First-principles data

Task: estimate the vdW-DF-cx result for BaCaLaN₂ (barium calcium lanthanum nitride) (P2/m) (remark: doubtful: it includes the strain energy of another functional's geometry).
Answer: energy of mixing from Ca2LaN2 and Ba2LaN2 in the R-3m structure 10.17 meV/atom